DFT (PBEsol) predicts that the (001) surface of AgAsS [Pnma] (11.8 Å film) has an E<sub>vac</sub> − E<sub>F</sub> of 4.70 eV.
DFT (PBEsol) predicts that the tetragonal EuRh<sub>2</sub>Ge<sub>2</sub>(100) surface [I4/mmm] (6.2 Å thick layer) has a magnetization M of 1.35 Bohr magnetons per atom.
HSE06 hybrid DFT predicts that neutral calcium on the strontium site (Ca<sub>Sr</sub>) in tetragonal SrCaIr<sub>2</sub>Si<sub>2</sub> [P4mm] (24-atom simulation cell) has a density of states within about 0.4 eV of the Fermi energy of 0.387 states/eV per atom.
Experimentally, InGaZnO4 (phase not stated) has a band gap of 3.4 eV. HSE06 hybrid DFT predicts that rhombohedral InGaZnO<sub>4</sub> [R3m] has a calculated widest band gap in the vicinity of the Fermi level of 2.967 eV and a calculated electronic gap between occupied and empty levels of 2.967 eV.
HSE06 hybrid DFT predicts that the orthorhombic MnCr<sub>2</sub>TaO<sub>8</sub>(010) surface [Cmmm] (9.6 Å thick layer) (remark: not the ground state; doubtful: it includes the strain energy of another functional's geometry) has a specific surface energy of 0.78 J/m^2.
DFT (PBEsol) predicts that Au3Zn8 [C2/m] has a formation energy of -0.16 eV atom⁻¹.
DFT (PBEsol) gives tellurium on the phosphorus site (Te<sub>P</sub>) in orthorhombic Ga<sub>3</sub>N<sub>2</sub>P [Imm2] (site fraction 1/5) a substitution energy of 2.12 eV.
HSE06 hybrid DFT predicts that sulfur on the oxygen site (S<sub>O</sub>) (site 4 of 11) in triclinic Ca<sub>5</sub>Ge<sub>3</sub>O<sub>11</sub> [P-1] (site fraction 1/22) has an a of 7.020 Å, a unit-cell edge length b of 6.945 Å, a length of lattice vector c of 11.42 Å, a mean nearest-neighbor distance d<sub>NN</sub> of the dopant site of 2.134 Å and a ΔV/V (per-atom volumes) of 2.691 %.
r2SCAN meta-GGA predicts that scandium on the titanium site (Sc<sub>Ti</sub>) in L12 TiPd<sub>3</sub> (25% Sc-doped) has an a of 3.911 Å, a mean dopant–neighbour distance over the 12 closest atoms of 2.793 Å and a ΔV/V (per-atom volumes) of 1.389 %.
HSE06 hybrid DFT predicts that the cubic Fe<sub>2</sub>CoAl(110) surface [F-43m] (9.9 Å thick layer) (remark: doubtful) has an E<sub>vac</sub> − E<sub>F</sub> of 4.81 eV.
DFT-LDA predicts that a sheet of AgS2 [Fmmm] (2 layers) has a valence band maximum below the vacuum level of 5.46 eV.
r2SCAN+rVV10 gives Zn substituting for Al in AlB2N3 [P63mc] (12.5% Zn) (remark: doubtful) a total spin moment per cell of 0.360 Bohr magnetons and a largest local magnetic moment (spin contribution) of 0.071 Bohr magnetons.